DFT results

At the r2SCAN meta-GGA level, titanium(11-20) surface (P63/mmc) (slab thickness 16.1 Å, relaxed 1×1 surface cell, interlayer spacing at the cut 1.47 Å, Ti at a depth of 1.40 Å from the outermost atom) (remark: a lower magnetic state may have been missed; in r2SCAN the structure is unstable, or nearly so, even before it's strained; r2SCAN probably overstates the clean faces' magnetism) shows an atomic displacement along the outward surface normal from the bulk-truncated position of -0.05 Å, a lateral displacement relative to the bulk-terminated position of 0.04 Å and a nearest-neighbor Ti-Ti distance of 2.707 Å.